First-principles data

crystal & case & functional & remark & result \\
\hline
a-InGaZnO4 (low density, 4.75 g/cc) & O atom (bonded to 2 Ga and 1 Zn at 1.83 to 1.99 Å) (the lower in coupling of 2 such), defect-free quenched configuration #1 & r2SCAN with semicore states & such values missed their lab check; a learned potential made the glass & quadrupole coupling C_Q of ¹⁷O 4.77 MHz \\
amorphous InGaZnO_x (In/Ga/Zn molar ratio 4/1/1) & O atom (bonded to 4 In; 2.49 Å from the defect) at an O vacancy (charge 0; the missing O was bonded to 4 In; nearest metals In at 1.7 Å, In at 1.9 Å, In at 2.4 Å, In at 2.7 Å and In at 3.5 Å) & r2SCAN & such values missed their lab check; a learned potential made the glass & quadrupole coupling C_Q of ¹⁷O -1.17 MHz; field-gradient asymmetry η 0.72 \\
amorphous InGaZnO_x (In/Ga/Zn molar ratio 2/1/1) & O atom (bonded to 2 In, 1 Ga and 1 Zn at 1.87 to 2.63 Å), defect-free quenched configuration #4 & r2SCAN & such values missed their lab check; a learned potential made the glass; the sign means little, as η is near 1 & quadrupole coupling C_Q of ¹⁷O 3.88 MHz; field-gradient asymmetry η 0.94 \\
amorphous In-Zn oxide (In:Zn = 1:3) & O atom (bonded to 1 In and 3 Zn; 3.32 Å from the defect) at an O vacancy (charge 0; the missing O was bonded to 2 In and 2 Zn; nearest metals In at 1.7 Å, Zn at 2.3 Å, In at 2.5 Å, Zn at 2.6 Å and Zn at 3.1 Å) & HSE06 on r2SCAN geometries & such values missed their lab check; a learned potential made the glass; it may ionize in a larger cell; includes a lasting rearrangement of the glass & quadrupole coupling C_Q of ¹⁷O -2.07 MHz \\
amorphous In-Zn oxide (In:Zn = 1:1) & O atom (bonded to 3 In at 2.02 to 2.27 Å), defect-free, quenched sample 2 & HSE06 on r2SCAN geometries & such values missed their lab check; a learned potential made the glass & quadrupole coupling C_Q of ¹⁷O 6.36 MHz \\
amorphous InGaZnO_x (In/Ga/Zn molar ratio 10/1/1) & O atom (bonded to 2 In and 1 Ga at 1.88 to 2.08 Å), defect-free quenched configuration #2 & r2SCAN & such values missed their lab check; a learned potential made the glass & quadrupole coupling C_Q of ¹⁷O 2.30 MHz; field-gradient asymmetry η 0.26 \\
amorphous GaZnO_x (Ga/Zn = 1/1) & O atom (bonded to 2 Ga and 1 Zn; 2.89 Å from the defect) at an O vacancy (charge 0; the missing O was bonded to 2 Ga and 1 Zn; nearest metals Zn at 1.6 Å, Ga at 1.6 Å, Ga at 2.7 Å, Zn at 3.7 Å and Ga at 3.7 Å) & HSE06 on r2SCAN geometries & such values missed their lab check; a learned potential made the glass & quadrupole coupling C_Q of ¹⁷O 5.74 MHz \\
amorphous In-Ga-Zn oxide (In:Ga:Zn = 3:2:1) & O atom (bonded to 2 In, 1 Ga and 1 Zn; to 1 In, 1 Ga and 1 Zn without the defect; 3.07 Å from the defect) at interstitial H (charge -1; as a hydroxyl; nearest metals Zn at 2.6 Å, Ga at 2.6 Å, In at 2.8 Å, Ga at 2.9 Å and Zn at 3.3 Å) & r2SCAN & such values missed their lab check; a learned potential made the glass; metals trap two of the electrons, and in HSE06 such forms are almost never as stable as charge +1; includes a lasting rearrangement of the glass & quadrupole coupling C_Q of ¹⁷O 3.15 MHz; field-gradient asymmetry η 0.47 \\
amorphous InGaZnO_x (In/Ga/Zn molar ratio 5/1/6) & O atom (neighbours Ga at 1.91 Å (which has 3 O), Zn at 1.96 Å (4 O), Zn at 2.02 Å (4 O), Zn at 2.05 Å (4 O); 2.48 Å from the defect) at an O vacancy (charge 0; the missing O was bonded to 1 In, 1 Ga and 2 Zn; nearest metals Ga at 1.5 Å, In at 2.0 Å, Zn at 2.1 Å, Zn at 2.8 Å and Zn at 2.9 Å) & LAK on r2SCAN geometries & such values missed their lab check; a learned potential made the glass & quadrupole coupling C_Q of ¹⁷O -0.92 MHz; field-gradient asymmetry η 0.78 \\
amorphous In-Ga oxide (In:Ga = 3:1) & O atom (bonded to 2 In and 1 Ga at 1.85 to 2.21 Å), defect-free, quenched sample 1 & HSE06 on r2SCAN geometries & such values missed their lab check; a learned potential made the glass & quadrupole coupling C_Q of ¹⁷O 4.61 MHz \\
amorphous In-Ga-Zn oxide (In:Ga:Zn = 3:1:2) & O atom (bonded to 2 Ga and 1 Zn at 1.80 to 1.98 Å), defect-free, quenched sample 1 & LAK on r2SCAN geometries & such values missed their lab check; a learned potential made the glass & quadrupole coupling C_Q of ¹⁷O -4.69 MHz \\
amorphous InGaZnO_x (In/Ga/Zn molar ratio 2/1/2) & O atom (bonded to 2 In, 1 Ga and 1 Zn at 1.86 to 2.20 Å), defect-free quenched configuration #2 & HSE06 on r2SCAN geometries & such values missed their lab check; a learned potential made the glass & quadrupole coupling C_Q of ¹⁷O -2.51 MHz \\
amorphous InGaZnO_x (In/Ga/Zn molar ratio 5/1/3) & O atom (neighbours Zn at 1.93 Å (which has 3 O), In at 2.07 Å (4 O), In at 2.10 Å (6 O); 2.83 Å from the defect) at an O vacancy holding one H (charge -1; as H on metal; the missing O was bonded to 3 In and 1 Zn; nearest metals In at 1.9 Å, Zn at 2.3 Å, In at 2.3 Å, In at 2.5 Å and In at 3.7 Å) & LAK on r2SCAN geometries & such values missed their lab check; a learned potential made the glass; it may ionize in a larger cell; metals trap two of the electrons, and in HSE06 such forms are almost never as stable as charge +1; the sign means little, as η is near 1 & quadrupole coupling C_Q of ¹⁷O -3.47 MHz; field-gradient asymmetry η 0.91 \\
amorphous InGaZnO_x (In/Ga/Zn molar ratio 4/2/3) & O atom (bonded to 2 In and 1 Ga; to 1 In, 1 Ga and 1 Zn without the defect; 3.16 Å from the defect) at an O vacancy (charge 0; the missing O was bonded to 1 In, 1 Ga and 1 Zn; nearest metals In at 1.4 Å, Zn at 1.9 Å, Zn at 2.7 Å, Ga at 3.1 Å and In at 3.4 Å) & HSE06 on r2SCAN geometries & such values missed their lab check; a learned potential made the glass & quadrupole coupling C_Q of ¹⁷O 5.48 MHz \\
amorphous InGaZnO_x (In/Ga/Zn molar ratio 1/3/2) & O atom (bonded to 1 In, 1 Ga and 2 Zn at 1.86 to 2.27 Å), defect-free quenched configuration #4 & r2SCAN with semicore states & such values missed their lab check; a learned potential made the glass & quadrupole coupling C_Q of ¹⁷O -2.62 MHz \\
a-Ga2O3 & O atom (bonded to 3 Ga; 2.42 Å from the defect) at an O vacancy holding one H (charge +1; as H on metal; the missing O was bonded to 3 Ga; nearest metals Ga at 1.8 Å, Ga at 2.0 Å, Ga at 2.3 Å, Ga at 3.1 Å and Ga at 3.2 Å) & HSE06 on r2SCAN geometries & such values missed their lab check; a learned potential made the glass & quadrupole coupling C_Q of ¹⁷O 4.14 MHz \\
amorphous InGaZnO_x (In/Ga/Zn molar ratio 2/2/1) & O atom (bonded to 3 In and 1 Zn; to 3 In without the defect; 3.26 Å from the defect) at interstitial H (charge +1; as a hydroxyl; nearest metals In at 2.4 Å, In at 2.6 Å, Ga at 2.7 Å, In at 3.1 Å and In at 3.3 Å) & LAK on r2SCAN geometries & such values missed their lab check; a learned potential made the glass; includes a lasting rearrangement of the glass & quadrupole coupling C_Q of ¹⁷O -2.48 MHz \\
amorphous GaZnO_x (Ga/Zn = 1/5) & O atom (bonded to 1 Ga and 2 Zn; 3.87 Å from the defect) at interstitial H (charge -1; as a hydroxyl; nearest metals Zn at 2.2 Å, Ga at 2.3 Å, Zn at 2.5 Å, Zn at 2.6 Å and Zn at 2.7 Å) & HSE06 on r2SCAN geometries & such values missed their lab check; a learned potential made the glass; metals trap two of the electrons, and in HSE06 such forms are almost never as stable as charge +1; includes a lasting rearrangement of the glass & quadrupole coupling C_Q of ¹⁷O 4.03 MHz \\
amorphous InGaZnO_x (In/Ga/Zn molar ratio 1/1/2) & O atom (bonded to 1 Ga and 2 Zn at 1.85 to 1.93 Å), defect-free quenched configuration #1 & HSE06 on r2SCAN geometries & such values missed their lab check; a learned potential made the glass & quadrupole coupling C_Q of ¹⁷O 4.41 MHz \\
amorphous InGaO_x (In/Ga = 1/2) & O atom (neighbours Ga at 1.85 Å (which has 4 O), Ga at 1.90 Å (3 O), Ga at 1.93 Å (4 O); 2.2 Å from the defect) at an O vacancy (charge 0; the missing O was bonded to 4 Ga; nearest metals Ga at 1.8 Å, Ga at 2.1 Å, Ga at 2.3 Å, Ga at 2.3 Å and Ga at 3.2 Å) & LAK on r2SCAN geometries & such values missed their lab check; a learned potential made the glass & quadrupole coupling C_Q of ¹⁷O 5.48 MHz; field-gradient asymmetry η 0.47 \\
amorphous InGaO_x (In/Ga = 1/1) & O atom (neighbours Ga at 2.02 Å (which has 5 O), In at 2.17 Å (5 O), In at 2.19 Å (6 O), Ga at 2.27 Å (4 O); 2.37 Å from the defect) at an O vacancy (charge 0; the missing O was bonded to 3 In and 1 Ga; nearest metals Ga at 1.8 Å, In at 1.8 Å, In at 2.2 Å, In at 2.5 Å and Ga at 3.3 Å) & HSE06 on r2SCAN geometries & such values missed their lab check; a learned potential made the glass & quadrupole coupling C_Q of ¹⁷O 2.57 MHz; field-gradient asymmetry η 0.86 \\
amorphous In-Ga-Zn oxide (In:Ga:Zn = 1:2:1) & O atom (neighbours Ga at 1.84 Å (which has 4 O), Ga at 1.89 Å (4 O), In at 2.17 Å (5 O); 2.66 Å from the defect) at an O vacancy (charge 0; the missing O was bonded to 3 Ga; nearest metals Ga at 1.6 Å, Ga at 1.6 Å, Ga at 2.4 Å, Ga at 3.2 Å and Zn at 3.4 Å) & HSE06 on r2SCAN geometries & such values missed their lab check; a learned potential made the glass & quadrupole coupling C_Q of ¹⁷O 6.46 MHz; field-gradient asymmetry η 0.36 \\